Simulation summary

DFT-r2SCAN run on monoclinic Hf2CuGe in P2_1/m, (010)-oriented surface, 7.5 Å film finished: mean distance to the nearest neighbour = 2.532 Å, distance between the film's outermost nuclei = 6.003 Å, shortest distance between two atoms = 2.414 Å
DFT-HSE06 run on monoclinic Tl2HgBr4 in C2/m, (001)-oriented surface, 22.2 Å film finished: mean distance to the nearest neighbour = 2.861 Å, distance between the film's outermost nuclei = 19.59 Å, shortest distance between two atoms = 2.486 Å
DFT-PBEsol run on cubic ScCoCuIn in F-43m, (110)-oriented surface, 8.8 Å film finished: mean distance to the nearest neighbour = 2.570 Å, distance between the film's outermost nuclei = 7.063 Å, shortest distance between two atoms = 2.467 Å
DFT-r2SCAN run on orthorhombic Ti5C4O in Immm, (001)-oriented surface, 7.6 Å film finished: mean distance to the nearest neighbour = 2.053 Å, distance between the film's outermost nuclei = 5.999 Å, shortest distance between two atoms = 2.009 Å